DFT results

At the rSCAN level, Zn5Pb3Si4 (P-43m) (remark: doubtful: it includes the strain energy of another functional's geometry) shows a formation energy per atom of 0.4 eV/atom.

At the DFT (LDA) level, the (11-20) trigonal HfRb2F6 surface (#164) (6.1 Å film) shows a conduction band minimum below the vacuum level of 1.4 eV.

At the DFT-PBEsol level, the (100) orthorhombic In3P2As surface (#31) (8.4 Å film) shows a theoretical band gap of 1.1 eV.

At the MACE-MPA-0 (machine-learned potential) level, Al_Pt in tetragonal Pt2MnZr (#139) (1 in 16) shows a substitution energy of 0.9 eV.